Computed values

Task: estimate the HSE06 result for Hg$_2$GeTe$_4$ (I$\bar{4}$, no. 82) (-2% biaxial strain in the (100) plane).
Answer: average volume per atom 33 Å^3/atom

Task: estimate the vdW-DF3-opt2 result for Bi$_3$O$_4$I (P4/mmm, no. 123).
Answer: Debye temperature from elastic constants 246.8 K